Computed values

tetragonal Sr$_2$Pd (space group I4/mcm) by r2SCAN+D3(BJ)-ATM => formation energy -0.40 eV per atom
rhombohedral Hg$_2$Zn$_3$Se$_4$Te(010) (space group R3m), film 4.2 angstroms in thickness by MS-B86bl (remark: doubtful: it includes the strain energy of another functional's geometry) => specific surface energy 0.07 J m-2